{"formula": "CsFe(CO3)2", "sg": "#148", "xc": "r2SCAN+U", "effective hole mass parallel to the ab plane [m_0]": 3.6}
{"formula": "C13H18N4O2S", "sg": "#2", "xc": "r2SCAN+rVV10", "hole effective mass mh* at 11° from [100] [m_0]": 14, "effective hole mass at 22 degrees from the direction perpendicular to the a–c plane [m_0]": 24}
{"formula": "Tl2HgI2F2", "sg": "#12", "xc": "r2SCAN+rVV10", "m*h (∥ [10−1]) [m_0]": 0.85, "hole eff. mass (b direction) [m_0]": 0.97, "hole effective mass at 21° from the normal to the ab plane [m_0]": 2.5}
{"formula": "francium plutonium fluoride Fr3PuF7", "sg": "#8", "xc": "DFT (r2SCAN)", "hole effective mass along a [m_0]": 11}
{"formula": "cesium cadmium bromide CsCd3Br7", "sg": "#12", "xc": "r2SCAN+rVV10", "hole eff. mass (b direction) [m_0]": 0.90, "m*h (∥ [101]) [m_0]": 1.2, "hole effective mass mh* at 20° to the [10−1] axis [m_0]": 5.2}
{"formula": "PbC4NH5S2", "sg": "P-1", "xc": "DFT (r2SCAN)", "effective hole mass along a direction tilted 28° from the normal to the b–c plane [m_0]": 0.49, "mh* (12° from c) [m_0]": 1.0, "effective hole mass at 4 degrees from the direction perpendicular to the a–c plane [m_0]": 4.9}
{"formula": "CuCo(SO4)2", "sg": "#14", "xc": "r2SCAN+U", "m*h (∥ [10−1]) [m_0]": 1.8, "effective hole mass along a direction tilted 22° from the normal to the b–c plane [m_0]": 4.1}
{"formula": "mercury ruthenium chloride HgRuCl6", "sg": "#12", "xc": "r2SCAN+rVV10", "m*h (∥ [101]) [m_0]": 0.57, "hole eff. mass (b direction) [m_0]": 31}
{"formula": "BaF3", "sg": "R-3m", "xc": "DFT (r2SCAN)", "effective hole mass parallel to the ab plane [m_0]": 15, "m*h,∥c [m_0]": 3.8}
{"formula": "strontium cobalt oxide Sr2Co3O8", "sg": "#2", "xc": "r2SCAN+U", "hole effective mass mh* at 5° to the [011] axis [m_0]": 2.2, "hole effective mass mh* at 4° to the [01−1] axis [m_0]": 4.4, "effective hole mass along a direction tilted 5° from the normal to the b–c plane [m_0]": 7.3}
{"formula": "ordered Ba0.5Sr0.5CeO3", "sg": "#11", "xc": "DFT (r2SCAN)", "m*h (∥ [101]) [m_0]": 1.6, "hole eff. mass (b direction) [m_0]": 3.7, "m*h (∥ [10−1]) [m_0]": 3.7}
{"formula": "Ba2(BO3)Cl", "sg": "P-3m1", "xc": "DFT (r2SCAN)", "effective hole mass parallel to the ab plane [m_0]": 1.2}